Calculations on VNbSe<sub>4</sub> in Pmma with BLYP (remark: doubtful: it includes the strain energy of another functional's geometry) yield a formation energy of -0.5 eV per atom.
Calculations on La<sub>3</sub>Mg in Pm-3m with optB88-vdW yield a formation energy of 0.0 eV per atom.
With r2SCAN, we obtain for Al<sub>2</sub>AsSb in R3m a formation energy of -0.4 eV per atom.
Calculations on MgAl<sub>2</sub>ZrO<sub>6</sub> in Pmma (Pmma order with 67% unlike pairs) with MACE-MPA-0 (machine-learned potential) yield a formation energy of -3.1 eV per atom.
Calculations on AlB5N6 in P31m with RPBE (remark: doubtful: it includes the strain energy of another functional's geometry) yield a formation energy of -0.9 eV per atom.
With revPBE+D3, we obtain for CuZn<sub>2</sub>O<sub>3</sub> in P3m1 (remark: doubtful: it includes the strain energy of another functional's geometry) a formation energy of -1.0 eV per atom.
With PBE, we obtain for BaCaCd2O4 in P4/mmm a formation energy of -1.7 eV per atom.
Calculations on SbVS4 in P63/mmc (spins ferromagnetic) with LDA (remark: doubtful: it includes the strain energy of another functional's geometry) yield a formation energy of -0.5 eV per atom.
Calculations on V<sub>3</sub>Fe<sub>2</sub>CoSn<sub>3</sub> in P-62c with PBE yield a formation energy of 0.1 eV per atom.
Calculations on LiNbO<sub>3</sub> in C2/m with LAK (remark: doubtful: it includes the strain energy of another functional's geometry) yield a formation energy of -2.7 eV per atom. Experimentally, LiNbO3 (R3c) has a formation enthalpy of -1338 kJ/mol.
Calculations on CsS<sub>2</sub>O<sub>6</sub> in R-3m with r2SCAN+D4 yield a formation energy of -0.8 eV per atom.
Calculations on fluorite ZrO<sub>2</sub> with PBEsol yield a formation energy of -3.5 eV per atom. As measured, ZrO2 (monoclinic, P21/c) has a formation enthalpy of -261.5 kcal/mol (298 K).
Calculations on Mo3SnS4Se4 in Pmm2 with LDA (remark: doubtful: it includes the strain energy of another functional's geometry) yield a formation energy of -0.6 eV per atom.
Calculations on CaPdF<sub>6</sub> in R-3 with PBE yield a formation energy of -2.3 eV per atom.
Calculations on Ca2SnGeF8 in P4mm with r2SCAN+SOC (remark: doubtful: it includes the strain energy of another functional's geometry) yield a formation energy of -3.2 eV per atom.
Calculations on InGaAlAs<sub>3</sub> in P3m1 with PET-MAD-S 1.6 (machine-learned potential) yield a formation energy of -0.5 eV per atom.